First-principles data

Within r2SCAN+rVV10, the ligand transfer F* + Hhfac → hfac* + HF, which hands hfac to the added Hf atom (originally bonded to 6 F) on HfF4(100) with one added HfF4 unit (1.52 nm² cell) (remark: not checked against measurements) is found to have a ΔE<sub>min</sub> of the bound states found relative to the separated reactants of -1.57 eV. Interstitial Ti in cubic Y2O3 (space group Ia-3) (in the lowest form on its migration path) was studied in DFT (PBEsol) (remark: the supercell may bias an open shell's anisotropy; not checked against measurements), where its lowest principal value of the elastic dipole tensor for q = +2, E<sub>F</sub> = E<sub>VBM</sub> (positive = expansive) equals 6.3 eV, its elastic dipole tensor, middle principal component, q = +2, E<sub>F</sub> at VBM, positive if the defect expands the lattice equals 6.3 eV and its elastic dipole tensor, max. principal value (q = +2, E<sub>F</sub> at VBM, > 0 for expansion) equals 12.6 eV.